Calculated properties

[r²SCAN+rVV10] CsLi3Hg2S4 (P3m1, trigonal): volume per atom = 22 Å³/atom
[r²SCANh] Cu4B12S7 (I41): volume per atom = 13 Å³/atom
[r²SCAN] Li2ZnS2 (P3m1, trigonal), no spin: volume per atom = 17 Å³/atom
[HSE06] Tl2TiWO6 (R3m): volume per atom = 14 Å³/atom
[r²SCAN] RhVO4 (P2/c, monoclinic): volume per atom = 10 Å³/atom
[r²SCAN] Pb3Ta2Sb2O13 (Cm, monoclinic): volume per atom = 15 Å³/atom
[r²SCAN+rVV10] RbLiPtTe2 (P21/m, monoclinic): volume per atom = 30 Å³/atom
[r²SCAN] Na3Sn2NbN4 (P63/mmc, hexagonal): volume per atom = 15 Å³/atom
[r²SCANh] NaAs3O4Cl2 (P1): volume per atom = 21 Å³/atom
[r²SCAN] Rh2CrSn (Fm-3m, cubic): volume per atom = 15 Å³/atom
[HSE06] Zn2Hf3Ta2O13 (P1, triclinic): volume per atom = 11 Å³/atom
[r²SCAN] Nb5BC4 (Cmcm, orthorhombic): volume per atom = 11 Å³/atom